Simulation summary

Within GGA-PBEsol, trigonal Hg3S2Te (P3m1, No. 156) is found to have a G_Hill of 13.55 GPa, a Young's modulus (Voigt–Reuss–Hill average) of 37.35 GPa, an elastic tensor component C11 of 73.84 GPa, an elastic tensor component C12 of 40.74 GPa, an elastic tensor component C13 of 36.80 GPa and an elastic tensor component C33 of 84.69 GPa.